1. amorphous In-Ga-Zn oxide (In:Ga:Zn = 1:4:1), O atom (bonded to 3 Ga; 3.40 Å from the defect) at an O vacancy (charge 0; the missing O was bonded to 1 In and 2 Ga; nearest metals Ga at 1.8 Å, In at 1.8 Å, Ga at 2.6 Å, Ga at 3.3 Å and Ga at 3.3 Å): LAK on r2SCAN geometries (remark: such values missed their lab check; a learned potential made the glass) ¹⁷O quadrupole coupling constant (C_Q) 3.86 MHz